Calculated properties

Task: estimate the CCSD(T)//ωB97X-D3(BJ) result for the gas-phase dissociative electron attachment e⁻ + GaMe2Et → GaMeEt⁻ + CH3 (remark: not checked against measurements).
Answer: thermochemical threshold Eth(0 K) 2.17 eV

Task: estimate the scalar-relativistic Hartree-Fock result for an isolated pair of neutral Cr and Kr atoms (lowest electronic state found, relative to the separate atoms) (remark: not checked against measurements).
Answer: potential energy of interaction with the atoms 1.2 Å apart 58.68 eV, potential energy of interaction with the atoms 1.3 Å apart 40.78 eV, potential energy of interaction with the atoms 1.4 Å apart 28.82 eV, potential energy of interaction with the atoms 1.5 Å apart 20.32 eV, potential energy of interaction with the atoms 1.6 Å apart 14.20 eV and potential energy of interaction with the atoms 1.8 Å apart 6.961 eV

Task: estimate the LAK on r2SCAN geometries result for a Zn atom (bonded to 4 O; 3.81 Å from the defect) at interstitial H (charge +1; as a hydroxyl; nearest metals Zn at 2.3 Å, Zn at 2.4 Å, In at 2.6 Å, Zn at 2.7 Å and Ga at 2.9 Å) in amorphous InGaZnO4 of low density (4.75 g/cm³) (remark: such values missed their lab check; a learned potential made the glass; the sign means little, as η is near 1).
Answer: ⁶⁷Zn NMR quadrupolar coupling parameter C_Q 27.5 MHz

Task: estimate the ωB97M-V/SMD//B3LYP-D4 with no outer waters result for [Cu(C₃H₄N₂)(OH)(H₂O)₃]+ in water (square pyramidal, doublet, ligand bound by 1 ring N, protonated at ring N; ligand, in any protonation state: imidazole).
Answer: Cu–N(ring) Wiberg bond index 0.26, Wiberg bond order of the Cu–hydroxide bond 0.35, smallest WBI between Cu and a coordinated water molecule 0.06 and maximum Cu–OH₂ Wiberg bond index 0.14

Q: What does scalar-relativistic MP2 give for the isolated neutral Ni–Au diatomic system (lowest electronic state found, classical scattering by the repulsive part of the potential, by centre-of-mass energy) (remark: not checked against measurements)?
A: The diffusion cross section at 100 eV is 4.42 Å².

Q: What does HSE06 on r2SCAN+rVV10 geometries give for MgO:Be (rock salt, 4 Be_Mg in 16 f.u.) (one quasi-random cell, (001) film at +1% biaxial strain, space group P1) (remark: not checked against measurements)?
A: The computed band gap is 6.4 eV.

Q: What does transition-state theory on r2SCAN+rVV10 give for the reaction SiH3(NiPr2) → C6H16NSi* + H* (by C-H scission; SiH3(NiPr2) = (diisopropylamino)silane) at a full inhibitor layer of butanethiol (bound by BuSH → C4H9S* + ½ H2; 6.1 per nm²) on Cu(111) (clean surface) (1.48 nm² cell, gas at 10 Pa) (remark: not checked against measurements; a surface atom is drawn up, over an unknown barrier; from a constrained structure, not a true saddle; with estimated vibrations)?
A: The log10 of the pre-exponential factor for the reaction from the adsorbed state in s⁻¹ at 250 °C is 12.4 and the base-10 logarithm of the unimolecular rate constant from the adsorbed state in s⁻¹ at 250 °C is -37.8.

Task: estimate the r2SCAN ΔSCF on r2SCAN+rVV10 geometries result for a C atom (bonded to 3 F and C) of intact adsorbed CF3COOH on bare TiN (100) substrate (coverage 0.86 per nm²) (remark: not checked against measurements; at best metastable, as a reacted form is lower).
Answer: vacuum-referenced C 1s binding-energy shift (work function of the adsorbate-free surface added) vs. gas-phase CF₃COOH (C bonded to 3 F and C) -3.63 eV, initial-state (IS) contribution to the C 1s core-electron binding energy (CEBE) shift from C coordinated by 3 F and one C in gaseous CF₃COOH, corrected by adding the adsorbate-free substrate's work function -0.86 eV and C 1s binding-energy shift due to final-state screening (relative to C with bonds to 3 F and C in CF₃COOH vapour, after adding the adsorbate-free surface's work function) -2.77 eV

Q: What does DFT-PBEsol give for Hf₀.₅Zr₀.₅O₂:Y,Ga (P21/c monoclinic), Y on 3.12% and Ga on 3.12% of cation sites, compensating vacancies on 1.56% of O sites (stress-free, one quasi-random Hf15Zr15YGaO63 cell) (remark: not checked against measurements)?
A: The energy relative to the polar orthorhombic Pca2_1 phase is -49.1 meV per formula unit.

Q: What does PBEsol ΔSCF on r2SCAN+rVV10 geometries give for a Cl atom (in Cl4Mo; bonded to Mo, and to Al of the surface) of reacted MoCl5 (split into Cl4Mo (on Al and Ru) and Cl (on Al and Ru)) on bare RuAl (110) substrate (coverage 1.00 per nm²) (remark: its lab check passed, but had no case like this; other products may be lower)?
A: The Cl 2p3/2 core-electron binding energy (CEBE) from EF on a scale anchored to one measured line is 198.70 eV.

Q: What does DFT-HSE06 give for the vacancy-hydrogen pair (V_Al–Hᵢ) in sapphire (Al₂O₃) (in its lowest form at each charge) (remark: the supercell may bias an open shell's anisotropy; not checked against measurements)?
A: The variation in defect formation energy with Fermi level at the top of the valence band, charge state -1, isotropic volume change of -1.5% is 85 meV, the variation in defect formation energy with Fermi level at the top of the valence band, charge state -1, isotropic volume change of +1.5% is -97 meV, the E_form(ε_biax = -2%) − E_form(ε_biax = 0), (001) plane, q = -1, EF = EV is -31 meV, the E_form(ε_biax = +2%) − E_form(ε_biax = 0), (001) plane, q = -1, EF = EV is -334 meV, the change in defect formation energy at -1% strain under uniaxial stress along [100] for charge state -1, most favorable orientation, Fermi level at the VBM is -14 meV and the change in defect formation energy at +1% strain under uniaxial stress along [100] for charge state -1, most favorable orientation, Fermi level at the VBM is -64 meV.

Q: What does DFT-PBEsol give for In-substituted wurtzite GaN (16.7% cation-site substitution) ((0001) film at +3% biaxial strain, one quasi-random Ga40In8N48 cell) (remark: not checked against measurements)?
A: The a is 3.338 angstrom and the unit-cell parameter c is 5.186 angstrom.

Task: estimate the DFT-r2SCAN result for an O atom (bonded to 2 In and 1 Ga; 3.90 Å from the defect) at an O vacancy holding two H (charge +2; as one H on metal and a hydroxyl; the missing O was bonded to 1 In and 2 Ga; nearest metals In at 1.8 Å, Ga at 1.8 Å, Ga at 2.7 Å, Ga at 2.9 Å and Ga at 3.5 Å) in amorphous InGaO_x (In/Ga = 3/1) (remark: such values missed their lab check; a learned potential made the glass).
Answer: ¹⁷O NMR quadrupolar coupling parameter C_Q 4.00 MHz and electric-field-gradient (EFG) asymmetry η 0.23

Task: estimate the PW6B95-D3(BJ)//ωB97X-D3(BJ) result for the reactant complex of the gas-phase reaction Al(CH3CH(CH3)O)(CH3)2 + cyclo[NHSiH2NHSiH2] → Al(cyclo[NSiH2NHSiH2])(CH3CH(CH3)O)(CH3) + CH4 (singlet; second reactant: a molecular model of a silazane ring of two Si; surface modeled: silicon nitride) (remark: not checked against measurements; a structure keeps a stray imaginary mode).
Answer: relative enthalpy at 298 K (vs. separated reactants) -94.1 kJ/mol

Task: estimate the HSE06 on r2SCAN geometries result for Ga-site Mg at an a-type TED in GaN (P6₃mc, #186) (Burgers vector 1/3⟨11-20⟩, line along [0001], glide plane (1-100), core structure: 5/7 ring, one defect per 10.4 Å of line) (remark: not checked against measurements).
Answer: equilibrium charge state q at the dislocation core for EF = E_VBM + 51% of Eg 0.00 e, thermodynamically stable defect charge state in bulk, EF at 51% of the band gap above the VBM -1 e, charge transition level ε(0/-1) at the dislocation core, relative to the bulk VBM 1.82 eV and bulk defect level (0/-1) above Ev 0.11 eV

Task: estimate the DFT-r2SCAN result for Be-doped GaN (P63mc, 6.25% of Ga sites substituted, 2.7×10²¹ cm⁻³) (periodic array of neutral dopants, at the undoped r2SCAN lattice) (remark: the same calculation in HSE06 missed its lab check).
Answer: relative spin-orbit correction to the hole conductivity mass (host bands held rigid, equal hole density) 0.0 %

Task: estimate the r2SCAN+rVV10 result for O₃ adsorbed on amorphous SiO₂ with 2.1 OSiMe3 and 2.1 OH per nm² (coverage 0.69 per nm², reacted: CH3O3 (with CH3 from the surface, on Si)) (remark: not checked against measurements; one small patch, and a learned potential made the glass; the surface is metastable, as it has a lower form; other products may be lower).
Answer: reactive adsorption energy E_ads vs. gas-phase adsorbate (more negative = stronger binding) -3.06 eV

Task: estimate the scalar-relativistic r2SCAN result for the isolated neutral Nb–Rh diatomic system (lowest electronic state found, spin-unrestricted) (remark: spin-contaminated, so the true ground state's may differ).
Answer: Nα − Nβ at R = 0.45 Å 0.00, Nα − Nβ at R = 0.7 Å 2, Nα − Nβ at R = 1.6 Å 2, Nα − Nβ at R = 1.8 Å 2 and Nα − Nβ at R = 2 Å 2

Q: What does LC-ωPBE-D3(BJ)/SMD//B3LYP-D4 give for Si–Si scission by HF(aq) at Si(OH)F-Si in a Si(100) cluster model (edge site, H-terminated Si10 cage) (3 further explicit waters, etchant at 1 mol/L, associative path) (remark: this method missed its lab check; in ωB97M-V/SMD it lies below a neighboring minimum, so is no barrier from that side)?
A: The G(TS3, 2 H transfers) − ΣG(isolated reactants) at 25 °C is 57.7 kJ/mol.

Q: What does harmonic transition-state theory on RPBE//rev-vdW-DF2 give for cleavage of fluorine from surface-bound TaF₃, with TaF₂ and F both staying adsorbed, on Al₃Ta(110) terminated by aluminum?
A: The 200 °C forward rate constant, log10(k/s⁻¹) is 10.2, the 300 °C forward rate constant, log10(k/s⁻¹) is 10.7, the 400 °C forward rate constant, log10(k/s⁻¹) is 11.1, the log10 of the reverse reaction rate per site in s⁻¹ at unit coverages and 300 °C is 9.6 and the log10 of the reaction probability per gas-surface collision at 300 °C is 0.0.

Q: What does r2SCAN-D4//ωB97X-D3(BJ) give for the gas-phase ion-pair formation e⁻ + ZrCpF3 → ZrF3⁺ + Cp⁻ + e⁻ (remark: not checked against measurements)?
A: The thermochemical threshold Eth(0 K) is 10.18 eV.

Task: estimate the DFT-r2SCAN result for B_i at the Σ3(111)[11̄0] STGB in bcc W (one B atom per 0.17 nm² of boundary, pulled along its normal at 0 K with the lateral lattice held, 30-site bicrystal 4.5 Å across at its narrowest with boundaries 14 Å apart, strain counted from the clean bicrystal's length, tension positive).
Answer: normal component of stress at 18% extension 41.5 GPa, normal component of stress at 21% extension 44.0 GPa and normal component of stress at 22.5% extension 44.8 GPa

Task: estimate the LAK with a full core hole on r2SCAN geometries result for an O atom (neighbours In at 2.04 Å (which has 5 O), Zn at 2.04 Å (4 O), Zn at 2.05 Å (5 O), Zn at 2.43 Å (5 O), Zn at 2.45 Å (5 O)) in amorphous InZnO_x (In/Zn = 1/3) (defect-free, quenched sample 2, 1 eV broadening, energy scale calibrated to ZnO's measured peak) (remark: such values missed their lab check; a learned potential made the glass).
Answer: O K-edge onset energy (σ = 0.25 Mb) 530.97 eV, normalized first moment of the O K-edge XAS spectrum over 528–548 eV 538.04 eV and O K-edge XAS peak position (only peak) 534.8 eV

Task: estimate the transition-state theory on r2SCAN+rVV10 (no better than guessing on published processes) result for the initial uptake of (cyclopentadienyl)tris(dimethylamido)hafnium after the inhibitor trimethylamine (100 Pa; a layer with a one-molecule gap in each cell wherever it stays) on clean Ru(0001) surface versus an a-HfO₂ surface with 6.7 OH groups per nm² (precursor at 10 Pa) (remark: this method missed its lab check on sticking probabilities; first steps on ideal surfaces, not a film's selectivity; one patch of a glass that a learned potential made; this approach missed its lab check on selectivity; uptake on Ru(0001) may be too high).
Answer: log10 of the ratio of the uptake rate on Ru(0001) to that on HfO₂ at 150 °C -2.8, log10 of the ratio of the uptake rate on Ru(0001) to that on HfO₂ at 250 °C -4.4 and log10 of the ratio of the uptake rate on Ru(0001) to that on HfO₂ at 350 °C -5.4